DFT results

Task: estimate the r²SCAN result for Co at the (11-24)[1-100] symmetric tilt grain boundary in hcp Ru (1.55 solute atoms per nm²) (remark: this method missed its lab check).
Answer: segregation energy from its most stable site in bulk Ru (negative if bound) (most stable site) -0.41 eV